Computed values

crystal; space group; system; theory; result
AlFe5; #123; Zn on the Al site (ZnAl), 1-in-4 replacement; r²SCAN; "density of states within about 0.4 eV of the Fermi level 0.606 states/eV per atom; spin polarisation near the Fermi level -49.95 %; net spin moment of the cell 51.46 μB; largest spin moment on one atom 2.871 μB"
AcBiNa2Se4; #10; neutral interstitial O (O_{i}), calculated in a cell of 32 atoms; AM05; "theoretical widest gap near the Fermi level 1.376 eV; theoretical gap between filled and empty levels 1.376 eV"